First-principles data

crystal & symmetry & system & theory & result \\
\hline
Nb$_6$PtAl & Pm$\bar{3}$, no. 200 & neutral Nb vacancy, supercell size: 32 atoms & HSE06 & DOS within ~0.4 eV of E$_F$ 0.839 states/eV per atom \\
PuNi$_2$Si$_2$ & I4/mmm, no. 139 & neutral Pu vacancy, supercell size: 40 atoms & r2SCAN & DOS within ~0.4 eV of E$_F$ 0.953 states/eV per atom; spin polarisation in the vicinity of the Fermi level 0.44 %; cell spin magnetic moment 4.499 μ_B; highest spin magnetic moment among all atomic sites 4.981 μ_B \\